[PBEsol] SrCaRuH6 (F-43m): average ε∞ = 4.659, n∞ (orientational average) = 2.159, optical birefringence (extraordinary minus ordinary) = 0.000
[LDA (VWN)] Pd7Au (Fm-3m), Co(Pd) center (next to 2 Au and 10 Pd), 14.3% Co doping (remark: doubtful): spin polarization ratio near the Fermi energy = -41.85 %, total magnetic moment per cell = 4.016 μB
[HSE06] FeAl6Ge2 (P-62m), (10-10) surface, 17.5 Å thick film (remark: doubtful): work function Φ = 3.98 eV
[r2SCAN] La2HfZrPt2 (Ibam), (001) surface, 9.3 Å thick film: work function Φ = 3.02 eV
[PBEsol+DMFT] ε-trinickel nitride, (11-20) surface, 4.5 Å thick film: long-time d-shell moment in the paramagnet (maximum over sites) = 0.577 μB, maximum instantaneous local moment of a d shell = 1.095 μB, ratio of the quasiparticle effective mass to the band mass = 2.613
[LDA] CaAl2B2O7 (R32), Ge substituting for Al, 1 in 8 (remark: doubtful: it includes the strain energy of another functional's geometry): energy of substitution = 6.01 eV
[HSE06] Mg4YAg (Pmma), (001) surface, 22.9 Å thick film (remark: doubtful: it includes the strain energy of another functional's geometry): surface energy per unit area = 0.99 J/m^2
[r2SCAN+rVV10] MnNiSTe (R3m), neutral Ni-on-S antisite, 28-atom cell, from the pure elements: formation enthalpy = 3.28 eV
[LDA] HfTi2SiO8 (Cmm2), (100) surface, 9.6 Å thick film: calculated Eg (direct) = 1.255 eV
[HSE06] elemental silicon (P222_1), B(Si) center (site 7 of 7), 1 out of 36 (remark: doubtful: it includes the strain energy of another functional's geometry): energy of substitution = 1.42 eV
[HISS] PdAuIn4 (P4/mmm), (101) surface, 7.4 Å thick film (remark: doubtful: it includes the strain energy of another functional's geometry): surface energy per unit area = 0.78 J/m^2
[PBEsol] ordered Mo0.5W0.5Pt2 (C2/m): calculated band gap = 0.00 eV
[HSE06] GaAl2AsSb2 (I-4m2), (100) surface, 10.6 Å thick film: calculated band gap = 1.01 eV
[HSE06] Cd2ZnSSe2 (P3m1), Hg(Zn) center, 1 out of 4: calculated largest energy gap near the Fermi level = 1.589 eV, calculated E_LUMO − E_HOMO = 1.589 eV
[HSE06+D3(BJ)] Zr2I2BrCl (P1): volume per atom = 27.1 A^3/atom
[MACE-MPA-0 (machine-learned potential)] NbW2Mo (F-43m): softest optical mode frequency at q = 0 (negative if unstable) = 169.0 cm⁻¹